Simulation summary

HSE06 run on orthorhombic BaTiO3 finished: longest distance from Ba to its first shell of neighbours = 2.996 Å
HSE06 run on ordered Ba1.5Sr0.5MgSi2O7 (Cm, No. 8), [010] axis strained uniaxially by +2% finished: longest distance from Ba to its first shell of neighbours = 2.961 Å, mean transverse strain = -0.536 %
HSE06 run on Ba3Sn2O7 (barium tin oxide) (Cmmm, No. 65), -2.4% biaxial strain parallel to (100) finished: longest distance from Ba to its first shell of neighbours = 2.937 Å
r²SCAN run on BaAu intermetallic (Pnma, No. 62) finished: longest distance from Ba to its first shell of neighbours = 3.448 Å
HSE06 run on BaGa2B2O7 (Cmcm), -1.5% biaxial strain in the (001) plane finished: longest distance from Ba to its first shell of neighbours = 2.713 Å, strain normal to the (001) plane = 1.091 %
HSE06 run on BaPdS2 (barium palladium sulfide) (Cmcm, No. 63), -3% biaxial strain parallel to (001) finished: longest distance from Ba to its first shell of neighbours = 3.433 Å, strain normal to the (001) plane = 1.865 %